Calculated properties

HSE06 predicts that a hafnium–zinc defect pair (Hf(In)–Zn(In)) in bixbyite In2O3 [No. 206] (remark: the host may rearrange around Zn_In(+1)) has a binding energy (positive if they attract) (Fermi level at the host's own trapped hole's level) of -0.35 eV.
PBE0 predicts that a fluorine–gallium defect pair (F(O)–Ga(Al)) in θ-Al2O3 has a binding energy (positive if they attract) (F_O(+1) + Ga_Al(0) → F_O–Ga_Al(+1)) of -0.03 eV and a binding energy (positive if they attract) (F_O(-1) + Ga_Al(0) → F_O–Ga_Al(-1)) of 1.75 eV.
PBE0 predicts that B on Si's site next to interstitial O in beta-Si3N4 [P63/m] (remark: B_Si–O_i can rearrange into a lower defect) has a binding energy (positive if they attract) (B_Si(-1) + O_i(0) → B_Si–O_i(-1)) of 0.67 eV.
HSE06 predicts that a carbon–vacancy defect pair (C(O)–V(O)) in monoclinic HfO2 (remark: C_O–v_O(+8) may not be converged; the host may rearrange around C_O(+6); C_O(+6) may not be converged) has a binding energy (positive if they attract) (Fermi level at the host's own trapped hole's level) of -2.37 eV.
PBE0 predicts that Al on Ga's site next to Mg on Ga's site in β-Ga2O3 [C2/m] has a binding energy (positive if they attract) (Al_Ga(0) + Mg_Ga(+1) → Al_Ga–Mg_Ga(+1)) of 0.18 eV, a binding energy (positive if they attract) (Al_Ga(0) + Mg_Ga(0) → Al_Ga–Mg_Ga(0)) of 0.06 eV and a binding energy (positive if they attract) (Al_Ga(0) + Mg_Ga(-1) → Al_Ga–Mg_Ga(-1)) of 0.02 eV.
HSE06 gives Be on B's site next to a vacancy of B in h-BN [P63/mmc] (remark: Be_B–v_B(0) can rearrange into a lower defect; Be_B–v_B(0) has rearranged away from the named sites; Be_B–v_B can rearrange into a lower defect; v_B can rearrange into a lower defect) a binding energy (positive if they attract) (Fermi level at the valence band's top) of 2.35 eV and a binding energy (positive if they attract) (between neutral defects) of 2.35 eV.
PBE0 gives an arsenic–fluorine defect pair (As(Si)–F(i)) in alpha-quartz SiO2 [No. 154] (remark: F_i can rearrange into a lower defect) a binding energy (positive if they attract) (As_Si(+1) + F_i(0) → As_Si–F_i(+1)) of 0.01 eV and a binding energy (positive if they attract) (As_Si(+1) + F_i(-1) → As_Si–F_i(0)) of 1.85 eV.
HSE06 gives a vacancy–hydrogen defect pair (V(Hf)–H(i)) in monoclinic hafnium zirconium oxide HfZrO4 [No. 7] (chemically ordered alloy) (remark: v_Hf can rearrange into a lower defect) a binding energy (positive if they attract) (v_Hf(-2) + H_i(+1) → v_Hf–H_i(-1)) of 1.73 eV and a binding energy (positive if they attract) (v_Hf(-4) + H_i(+1) → v_Hf–H_i(-3)) of 2.26 eV.
HSE06 gives As on N's site next to S on N's site in wurtzite GaN [P63mc] a binding energy (positive if they attract) (As_N(+1) + S_N(+1) → As_N–S_N(+2)) of -0.26 eV and a binding energy (positive if they attract) (As_N(0) + S_N(+1) → As_N–S_N(+1)) of -0.03 eV.
HSE06 predicts that a nitrogen–nitrogen defect pair (N(C)–N(C)) in 4H-SiC (remark: N_C–N_C(+1) may not be converged) has a binding energy (positive if they attract) (N_C(+1) + N_C(+1) + e⁻ → N_C–N_C(+1)) of -0.11 eV.
PBE0 predicts that a gallium–titanium defect pair (Ga(Zr)–Ti(Zr)) in monoclinic ZrO2 (remark: the host may rearrange around Ga_Zr–Ti_Zr(+1); the host may rearrange around Ga_Zr(+1)) has a binding energy (positive if they attract) (Ga_Zr(+1) + Ti_Zr(0) → Ga_Zr–Ti_Zr(+1)) of 0.33 eV.
HSE06 gives a sulfur–tin defect pair (S(Ge)–Sn(Ge)) in Ge a binding energy (positive if they attract) (S_Ge(+2) + Sn_Ge(0) → S_Ge–Sn_Ge(+2)) of 0.31 eV, a binding energy (positive if they attract) (S_Ge(+1) + Sn_Ge(0) → S_Ge–Sn_Ge(+1)) of 0.27 eV and a binding energy (positive if they attract) (S_Ge(0) + Sn_Ge(0) → S_Ge–Sn_Ge(0)) of 0.24 eV.
HSE06 gives a zinc–nickel defect pair (Zn(Si)–Ni(i)) in Si a binding energy (positive if they attract) (Zn_Si(0) + Ni_i(0) → Zn_Si–Ni_i(0)) of 1.11 eV and a binding energy (positive if they attract) (Zn_Si(-1) + Ni_i(0) → Zn_Si–Ni_i(-1)) of 0.80 eV.